| compound | symmetry | case | theory | remark | axial ⁹¹Zr hyperfine coupling b (A∥ = a + 2b) [MHz] |
|---|---|---|---|---|---|
| monoclinic ZrO2 | P21/c | As on O's site, charge 0, spin 1/2, on the O site with 3 Zr at a mean 2.09 Å, about C1 symmetry, nucleus: Zr with 6 O at 2.03 to 2.27 Å and 1 As at 2.83 Å, 2.83 Å from the atom with the most spin | HSE | this charge is never the stable one; the isotropic part lacks core polarization | -3.36 |